Relaxed structures from a DFT study of the aqueous oxidation of the Si-H bond of Si(SiH3)2F-H (a cluster model of silicon) by H2O2 with HCl; 3 further explicit waters, its parts already together, multistep oxidation

They can include metastable forms and fragments. Learned potentials proposed many of the starting structures.

The reactants' complex (1 Cl, 1 F, 16 H, 5 O and 3 Si atoms, singlet), relaxed in B3LYP-D4 in a continuum of water:
26
pbc="F F F"
F -0.877 1.227 2.789
Si -0.271 0.14 1.677
Si 1.941 -0.26 2.364
Si -1.713 -1.712 1.815
H -0.369 0.901 0.412
O 3.167 -0.209 -1.604
O 2.843 1.176 -1.42
Cl 0.771 -1.79 -0.455
O -3.223 0.509 -1.122
O 0.43 1.85 -2.568
O -1.023 -0.192 -2.257
H 2.926 0.231 1.366
H 2.2 0.467 3.64
H 2.181 -1.704 2.609
H -0.969 -2.936 2.206
H -2.737 -1.451 2.868
H -2.434 -1.964 0.542
H 2.366 -0.687 -1.254
H 3.023 1.335 -0.473
H -3.069 1.102 -0.368
H -0.456 0.674 -2.394
H -3.688 -0.256 -0.745
H 1.283 1.644 -2.114
H 0.068 2.618 -2.098
H -1.889 0.068 -1.773
H -0.481 -0.781 -1.643

The products' complex (1 Cl, 1 F, 16 H, 5 O and 3 Si atoms, singlet), relaxed in B3LYP-D4 in a continuum of water:
26
pbc="F F F"
F 0.384 0.374 2.026
Si 0.876 -1.005 1.263
Si -0.058 -2.806 2.453
Si 3.226 -0.86 1.123
H 0.577 -0.413 -0.914
O -0.126 2.593 0.106
O 0.163 -1.008 -0.227
Cl 1.604 0.984 -2.012
O -2.262 1.856 -1.133
O -2.547 -0.608 -0.506
O -1.126 1.611 -3.426
H 0.368 -2.748 3.875
H 0.41 -4.082 1.853
H -1.541 -2.739 2.376
H 3.654 0.55 0.942
H 3.816 -1.384 2.384
H 3.711 -1.685 -0.012
H -0.023 2.083 0.928
H -1.467 2.179 -0.57
H 0.526 2.192 -0.516
H -1.889 1.801 -2.089
H -2.441 0.882 -0.847
H -1.6 -0.859 -0.382
H -2.971 -0.765 0.353
H -0.208 1.426 -3.108
H -1.058 2.43 -3.942

The products' complex (1 Cl, 1 F, 16 H, 5 O and 3 Si atoms, singlet), relaxed in B3LYP-D4 in a continuum of water:
26
pbc="F F F"
F 0.699 -2.074 2.956
Si 0.317 -1.781 1.386
Si 2.247 -2.278 0.125
Si -1.605 -3.054 0.905
H -1.603 0.351 0.525
O -1.151 2.263 -1.602
O -0.111 -0.191 1.27
Cl 2.208 1.641 0.607
O 0.992 0.979 -2.216
O -2.361 0.644 -0.037
O 0.027 3.83 0.062
H 2.391 -3.756 0.043
H 2.091 -1.739 -1.25
H 3.466 -1.711 0.754
H -1.928 -2.924 -0.539
H -1.347 -4.483 1.218
H -2.756 -2.573 1.712
H -0.35 1.709 -1.925
H 0.615 0.474 1.1
H 0.788 3.245 0.297
H 1.484 1.116 -1.37
H 0.887 0.016 -2.292
H -2.987 1.071 0.568
H -1.701 1.638 -0.993
H -0.735 2.963 -0.976
H 0.424 4.625 -0.328

An intermediate (1 Cl, 1 F, 16 H, 5 O and 3 Si atoms, singlet), relaxed in B3LYP-D4 in a continuum of water:
26
pbc="F F F"
F -3.443 0.809 0.143
Si -1.784 0.632 -0.408
Si -1.919 2.665 -1.588
Si -0.997 0.625 1.813
H -2.068 -0.658 -1.097
O -0.011 0.249 -1.151
O 0.976 1.216 -0.73
Cl 3.772 -2.25 -0.605
O 2.949 0.287 0.581
O -0.366 -3.122 1.143
O 0.779 -2.102 -0.933
H -2.135 3.804 -0.651
H -3.096 2.645 -2.504
H -0.724 2.992 -2.415
H -1.867 -0.24 2.66
H -1.067 1.994 2.4
H 0.4 0.142 1.99
H 0.501 -1.079 -1.006
H 1.275 1.612 -1.569
H -1.315 -2.915 1.152
H 2.135 0.627 0.037
H 3.266 -0.614 0.185
H -0.026 -2.776 1.984
H 2.644 0.123 1.495
H 1.776 -2.175 -0.832
H 0.343 -2.491 -0.094

An intermediate (1 Cl, 1 F, 16 H, 5 O and 3 Si atoms, singlet), relaxed in B3LYP-D4 in a continuum of water:
26
pbc="F F F"
F 1.95 -3.196 1.423
Si 0.997 -1.859 0.861
Si 2.132 -1.795 -1.199
Si -1.079 -2.953 1.036
H 1.427 -0.959 1.967
O 0.01 -0.124 0.508
O -0.815 -0.061 -0.689
Cl -3.248 1.1 0.251
O -1.413 3.404 1.303
O 0.358 1.755 -2.043
O 0.748 2.293 0.622
H 1.603 -0.819 -2.187
H 3.567 -1.46 -0.967
H 2.101 -3.142 -1.836
H -1.799 -2.506 2.263
H -0.918 -4.431 1.13
H -1.975 -2.676 -0.119
H -0.113 2.797 0.937
H -0.362 0.638 -1.314
H 1.066 1.421 -2.62
H -1.74 0.356 -0.363
H -1.505 3.504 2.265
H -0.225 2.285 -2.612
H -2.082 2.722 1.043
H 0.515 1.282 0.696
H 0.802 2.424 -0.357
